First-principles data

At the r2SCAN level, intermetallic Ca3Ag2 in P4/mbm, No. 127 shows a ΔH_f of -0.26 eV atom⁻¹.

At the SevenNet-0 (machine-learned potential) level, Y4ScGa3C4O4 in Pm shows a ΔH_f of -1.46 eV atom⁻¹.

At the PBEsol level, intermetallic Mg3Ta2TiOs6 in Cmmm, No. 65 shows a ΔH_f of -0.10 eV atom⁻¹.

According to r2SCAN, chalcopyrite zinc tin arsenide in I-42d, No. 122 has a ΔH_f of -0.27 eV atom⁻¹. In the lab, it shows a formation enthalpy of -58.6 kJ/mol.

At the SevenNet-l3i5+D3(BJ) (machine-learned potential) level, GeO2 in Pna21 shows a ΔH_f of -1.63 eV atom⁻¹. In the lab, GeO2 (phase not stated) shows a formation enthalpy of -580 kJ/mol (298 K).

According to MACE-MPA-0 (machine-learned potential), HfFePtAl in F-43m has a ΔH_f of -0.70 eV atom⁻¹.

According to HSE06, Fr3Cu2AgSb2 (francium copper silver antimonide) in C2/m, No. 12 has a ΔH_f of -0.30 eV atom⁻¹.

At the HSE06 level, intermetallic ScPdCuNi3 in R3m, No. 160 (remark: doubtful: it includes the strain energy of another functional's geometry) shows a ΔH_f of -0.34 eV atom⁻¹.

At the PBEsol level, intermetallic Pd5Zn6 in C2/m, No. 12 (remark: doubtful: it relaxed to a cell whose proportions differ from the given one's by over 8%) shows a ΔH_f of -0.49 eV atom⁻¹.

According to rVV10, a sheet of Sn5S6Se4 in C2/m (1 layer) has a ΔH_f of -0.32 eV atom⁻¹.

At the rev-vdW-DF2 level, Sn3Ge4S3Te4 in Cm, No. 8 shows a ΔH_f of -0.31 eV atom⁻¹.

According to HSE06, ScZrS3 (scandium zirconium sulfide) in P-6c2, No. 188 has a ΔH_f of -1.91 eV atom⁻¹.

According to PET-MAD-S 1.6 (machine-learned potential), Zr3MoHf2Ta2C4N4 in C2/m has a ΔH_f of -1.26 eV atom⁻¹.

According to LDA, a sheet of HgTeSe2 in C2/m, No. 12 (layer number N = 1) (remark: doubtful: it includes the strain energy of another functional's geometry) has a ΔH_f of 0.12 eV atom⁻¹.

According to PBEsol, Cd4AlGa3As4S4 in R3m has a ΔH_f of -0.50 eV atom⁻¹.

At the r2SCAN level, CdZn2S3 (cadmium zinc sulfide) in Cc, No. 9 shows a ΔH_f of -0.91 eV atom⁻¹.

According to r2SCAN+SOC, Sr2Pd4BiSb in C2/c (remark: doubtful: it includes the strain energy of another functional's geometry) has a ΔH_f of -0.71 eV atom⁻¹.

According to MACE-MPA-0 (machine-learned potential), Hf3Zr3CoSb2 (hafnium zirconium cobalt antimonide) in P-62m, No. 189 has a ΔH_f of -0.57 eV atom⁻¹.

At the LDA level, K3ScF6 in C2/m (remark: doubtful: it includes the strain energy of another functional's geometry) shows a ΔH_f of -3.65 eV atom⁻¹.

According to r2SCAN+D3(BJ), MoSeTe in Pnnm has a ΔH_f of -0.52 eV atom⁻¹.

According to PBEsol, SrCsSbBr6 in P312, No. 149 has a ΔH_f of -1.54 eV atom⁻¹.

At the r2SCAN level, Hf5Zr3S4 (hafnium zirconium sulfide) in Cm, No. 8 shows a ΔH_f of -1.20 eV atom⁻¹.

According to r2SCAN, TaPt3Ni in C2/c has a ΔH_f of -0.55 eV atom⁻¹.

According to MS1, HfZrPdS6 (hafnium zirconium palladium sulfide) in P1, No. 1 (remark: doubtful: it includes the strain energy of another functional's geometry) has a ΔH_f of -1.06 eV atom⁻¹.